First-principles data

r²SCAN run on Y4Ir (space group I4/m) finished: volume = 28.2 Å³ per atom